Simulation summary

Formula	Space group	Case	experiment	Theory	Remark	Surface energy [J/m2]
(112̄0) trigonal MnFeNi surface	#156	6.1 Å slab	-	MEAM (force field)	-	1.9
TiTaRu2	P4/mmm	(110) surface, 8.7 Å film	-	DFT-PBE	doubtful: it includes the strain energy of another functional's geometry	2.2
(100) α-MoSi₂ surface	#139	4.8 Å slab	-	SevenNet-l3i5 (machine-learned potential)	-	2.2
(112̄0) WC-type NbN surface	#187	10.3 Å slab	-	DFT-PBE	doubtful: it includes the strain energy of another functional's geometry	2.9
(100) tetragonal BaSrSi₄ surface	#119	4.5 Å slab	-	PET-OMAD-S (machine-learned potential)	-	0.7
(100) tetragonal KIn₂Ga₂ surface	#139	9.2 Å slab	-	DFT-PBE	doubtful: it includes the strain energy of another functional's geometry	0.4
(101̄1) ilmenite-type NaNbO₃ surface	#148	13.3 Å slab	-	MACE-MPA-0 (machine-learned potential)	-	0.6
(0001) rhombohedral TaCo₃ surface	#166	4.1 Å slab	-	DFT-PBEsol	-	2.8
(010) monoclinic PtPdMg₂ surface	#12	7.5 Å slab	-	PET-MAD-S 1.6 (machine-learned potential)	-	1.3
PtGe2	Pnnm	(001) surface, 7.3 Å film	-	rev-vdW-DF2	doubtful: it includes the strain energy of another functional's geometry	1.2
(0001) hexagonal Ir₃Pt surface	#194	9.0 Å slab	-	PET-MAD-S 1.6 (machine-learned potential)	-	2.2
(010) MoPt2-type VPt₂ surface	-	7.6 Å slab	-	DFT-PBEsol	-	3.1
CdZn2S2Se	P3m1	(11-20) surface, 5.9 Å film	-	DFT-PBEsol	-	0.4
(001) tetragonal In₂Ga surface	#139	6.3 Å slab	-	DFT-PBEsol	-	0.5
(010) monoclinic Co₄HfZrSi₄ surface	#12	7.4 Å slab	-	PET-OMat-S (machine-learned potential)	-	2.4
(112̄0) w-AlN surface	-	7.8 Å slab	-	PET-OMat-S (machine-learned potential)	-	2.3
(100) tetragonal WGeSi surface	#107	9.9 Å slab	-	DFT-r2SCAN	doubtful: it includes the strain energy of another functional's geometry	2.4
(112̄0) α-LiGaO₂ surface	-	4.4 Å slab	-	DFT-PBEsol	-	1.7
hcp Zn	P63/mmc	(10-10) surface, 6.9 Å film	Zn (P63/mmc): mean surface energy 0.83 J/m² (at melting point)	DFT-PBEsol	doubtful: it includes the strain energy of another functional's geometry	0.8
Ca2OsH6	Fm-3m	(111) surface, 8.3 Å film	-	DFT-r2SCAN	doubtful: it includes the strain energy of another functional's geometry	0.6
(111) cubic WCo₃ surface	#221	4.1 Å slab	-	SevenNet-0 (machine-learned potential)	-	2.5
(101̄0) trigonal Zn₃Si₂GeN₆ surface	#157	4.7 Å slab	-	DFT (LDA)	doubtful: it includes the strain energy of another functional's geometry	1.7
(001) cubic BaPtGe surface	#198	13.7 Å slab	-	DFT-PBE	-	0.8
(112̄0) rhombohedral RhCo surface	#166	7.9 Å slab	-	LDA (VWN)	doubtful: it includes the strain energy of another functional's geometry	2.8